DFT results

With optB86b-vdW, we obtain for WAgO3 in Pm-3m (remark: without LO-TO splitting) a highest zone-center phonon frequency of 637 cm⁻¹.
Calculations on CuAsBr4 in C2/m (at 1.5 GPa) with PBE+D3(BJ) (remark: without LO-TO splitting) yield a highest zone-center phonon frequency of 227 cm⁻¹.